DFT results

crystal, space group, case, theory, remark, result
Ru4PdSi5, P4/mmm, "(110) surface, 6.2 Å film", r2SCAN+SOC, doubtful: it includes the strain energy of another functional's geometry, γ_surf 1.44 J/m²
Pt2Rh, I4_1/amd, "(0 0 1) surface plane, film thickness 17.4 Å", r²SCAN, -, γ_surf 2.41 J/m²
Cr2SbTe6, P-31m, "(11-20) surface plane, film thickness 3.5 Å", r²SCAN, not the ground state, DOS near E_F (about ±0.2 eV) 0.292 states/eV per atom; largest on-site spin moment 3.798 Bohr magnetons
Ca2O4V, -, "(010)-oriented slab, approximately 14 Å thick, indexed in the unit cell of the ordered structure", HSE12s, -, conduction band minimum below the vacuum level 1.09 eV
ordered Cd0.25Hg0.75Se0.5Te0.5, R3m, -, r²SCAN, -, cell parameter a 4.507 Å; c 44.09 Å
AgAl4Co2Cu3, Amm2, -, GGA-PBEsol, -, average nearest-neighbor distance around Ag (CN = 12) 2.673 Å
SrZn2, P6_3/mmc, "(11-20) surface plane, film thickness 8.7 Å", HSE06, -, DOS near E_F (about ±0.2 eV) 0.475 states/eV per atom
As2PSb3Sc6, C2/m, -, optB88-vdW, -, DOS near E_F (about ±0.4 eV) 0.228 states/eV per atom
VPtSe4, -, "W substituting for V in a sheet, 1 in 6", WC, -, total spin magnetic moment of the cell 4.924 Bohr magnetons; largest on-site spin moment 1.303 Bohr magnetons
CN2VW2, P3m1, "neutral O interstitial (O_i), supercell size: 24 atoms", rSCAN, -, DOS near E_F (about ±0.4 eV) 0.343 states/eV per atom
CaCrO7P2, P-1, "neutral missing Ca atom (V_Ca), supercell size: 44 atoms", r2SCAN+rVV10, not the ground state, total spin magnetic moment of the cell 14 Bohr magnetons; largest on-site spin moment 3.234 Bohr magnetons
AlF6In2, C2/m, -, GGA-PBEsol, -, DOS near E_F (about ±0.4 eV) 0.061 states/eV per atom
Mg3Cd3S4Te2, Cm, "neutral Mg interstitial, 36-atom cell, from the pure elements", r2SCAN+D3(BJ), doubtful: it includes the strain energy of another functional's geometry, E_form 0.96 eV
Ba2LaO6Ru, R-3, "Sc atom occupying a Ba lattice site (Sc_Ba), 1 out of 6", r2SCAN+rVV10, not the ground state, total spin magnetic moment of the cell 8 Bohr magnetons; largest on-site spin moment 1.696 Bohr magnetons
Cl6Fr2NaTl, Fm-3m, "neutral Tl on the Fr site (Tl_Fr), supercell size: 40 atoms, reference: pure elements", HSE06, doubtful: it includes the strain energy of another functional's geometry, E_form 2.26 eV
ordered LaPd2Zn1.5Hg0.5, C222, -, r2SCAN+SOC, -, DOS near E_F (about ±0.4 eV) 0.471 states/eV per atom
Hf4C2SiGe, P-6m2, -, rev-vdW-DF2, doubtful: it includes the strain energy of another functional's geometry, formation energy from the elements -0.91 eV atom⁻¹
Fe4Ni7Pt3, P4/mmm, -, SevenNet-0 (machine-learned potential), -, elastic stiffness coefficient c44 80.24 GPa; isotropic Poisson ratio (VRH) 0.371
VZn7, Fm-3m, "Mo atom occupying a vanadium lattice site (Mo_V), 1 out of 4", AM05, doubtful, DOS near E_F (about ±0.4 eV) 0.372 states/eV per atom
AlCoCu6, R-3m, -, r²SCAN, -, DOS near E_F (about ±0.4 eV) 0.351 states/eV per atom; spin polarization near the Fermi level -16.00 %; largest on-site spin moment 1.859 Bohr magnetons
As3Ga6InP4, Cm, -, HSE06, -, calculated maximum bandgap in the neighbourhood of the Fermi energy 1.677 eV; calculated HOMO-LUMO gap 1.677 eV
IrS4Sn, P2/m, "atomically thin sheet, number of layers: 2", r2SCAN+D3(BJ), -, IP 5.92 eV
MgSe2SiTe2Tl2, C2, -, MVS, -, hole conductivity effective mass (directional harmonic mean) 0.504 m₀
CHf2N2Nb, I4mm, "(1 1 0) surface plane, film thickness 6.7 Å", r2SCAN+D3(BJ)-ATM+SOC, doubtful: it includes the strain energy of another functional's geometry, γ_surf 1.87 J/m²